Computed values

[DFT (LDA)] cubic NaHgPbSb [#216], Bi atom occupying a Pb lattice site (Bi_Pb), 25% Bi (remark: doubtful: the moment doesn't fit the electron count, so bands are partly filled on this k-mesh): calculated HOMO-LUMO gap = 0.000 eV
[r2SCAN50] hexagonal SrAl2P2 [#194], Ga atom occupying an Al lattice site (Ga_Al), 1 in 12: calculated HOMO-LUMO gap = 2.578 eV
[DFT-HSE06] monazite-type BiPO4 [P21/c], Si substituting for P, 25% Si: calculated HOMO-LUMO gap = 0.894 eV, net μ_spin per cell = 1 Bohr magnetons, maximum site-projected spin moment = 0.482 Bohr magnetons
[DFT-HSE06] monoclinic Na2MnGeO4 [#7], neutral Mn vacancy (V_Mn), 32-atom cell: calculated HOMO-LUMO gap = 2.094 eV, net μ_spin per cell = 13 Bohr magnetons, maximum site-projected spin moment = 4.239 Bohr magnetons
[OFR2] trigonal ZrSn2Se6 [#164], neutral Sn on the Zr site (Sn_Zr), 36-atom cell: calculated HOMO-LUMO gap = 0.000 eV
[DFT (LDA)] tetragonal SnS (tin monosulfide) [#83], Sb atom occupying a S lattice site (Sb_S) (site 1 of 2), 1 in 16: calculated HOMO-LUMO gap = 0.000 eV
[DD-RSH-CAM] NaLiBa2H6 [P4/mmm], Mg substituting for Na, 1 in 4: calculated HOMO-LUMO gap = 0.000 eV
[revPBE0] ilmenite zinc metastannate, Re atom occupying a Zn lattice site (Re_Zn), 1 in 8: calculated HOMO-LUMO gap = 2.031 eV, net μ_spin per cell = 3 Bohr magnetons
[WC] triclinic ordered Ga0.375Al0.625As0.5Sb0.5 [#1], Si atom occupying an Al lattice site (Si_Al) (site 1 of 5), 1 in 10: calculated HOMO-LUMO gap = 0.000 eV
[DFT-HSE06] Al7As2Sb5 [R3m], Ge substituting for Al (site 3 of 7), 1 in 21: calculated HOMO-LUMO gap = 0.000 eV
[DFT (LDA)] ordered W0.8Mo0.2S1.2Te0.8, Br atom occupying a S lattice site (Br_S) (site 2 of 6) in a sheet, 1 in 18: calculated HOMO-LUMO gap = 0.000 eV
[DFT-PBEsol] orthorhombic Y3Sc4N7 [#44], Si atom occupying a N lattice site (Si_N) (site 3 of 7), 1 in 14: calculated HOMO-LUMO gap = 0.000 eV
[DFT-HSE06] trigonal ordered Sn0.375Ge0.3125Si0.3125 [#156], Bi atom occupying a Ge lattice site (Bi_Ge) (site 1 of 5), 1 in 15: calculated HOMO-LUMO gap = 0.000 eV
[DFT-HSE06] TaVO5 [Pmc21], neutral O vacancy (site 5 of 5), 28-atom cell: calculated HOMO-LUMO gap = 1.314 eV, net μ_spin per cell = 2 Bohr magnetons, maximum site-projected spin moment = 0.788 Bohr magnetons
[HISS] WO2F2 (tungsten difluoride dioxide), Nb atom occupying a W lattice site (Nb_W) in a sheet, 25% Nb: calculated HOMO-LUMO gap = 2.577 eV, net μ_spin per cell = 1 Bohr magnetons, maximum site-projected spin moment = 0.506 Bohr magnetons
[DFT-PBEsol] trigonal Ba3HfFe2O9 [#164], neutral Ba vacancy (V_Ba) (site 1 of 2), 30-atom cell (remark: doubtful: the moment doesn't fit the electron count, so bands are partly filled on this k-mesh): calculated HOMO-LUMO gap = 0.000 eV
[r2SCAN+D3(BJ)+SOC] trigonal Cd3Hg3S5Te [#156], neutral Cd vacancy (V_Cd) (site 2 of 3), 36-atom cell: calculated HOMO-LUMO gap = 0.000 eV
[OFR2] orthorhombic Ba3SiO [#74]: calculated HOMO-LUMO gap = 0.139 eV
[DFT-PBEsol] monoclinic ZnS (zinc sulphide) [#8], Ru atom occupying a Zn lattice site (Ru_Zn) (site 3 of 5), 1 in 15 (remark: doubtful: a missing or small moment may come from starting with too little spin, or none): calculated HOMO-LUMO gap = 0.000 eV
[DFT (LDA)] triclinic ordered In0.25Ga0.75P0.375As0.625 [#1], neutral As on the Ga site (As_Ga) (site 4 of 6), 32-atom cell: calculated HOMO-LUMO gap = 0.000 eV
[WC] trigonal Ta3Nb2V2N7 [#156]: calculated HOMO-LUMO gap = 0.000 eV
[DFT-HSE06] tetragonal CdAs2 (cadmium diarsenide) [#98], Al atom occupying an As lattice site (Al_As), 1 in 16 (remark: doubtful: the run may have ended in a false, metastable or unconverged electronic or spin state): calculated HOMO-LUMO gap = 0.000 eV
[DFT (LDA)] SnGe3Si12 [P1], neutral Si vacancy (site 2 of 12), 48-atom cell: calculated HOMO-LUMO gap = 0.000 eV
[DFT-r2SCAN] In3P2As [Pm], neutral In interstitial, 24-atom cell: calculated HOMO-LUMO gap = 0.000 eV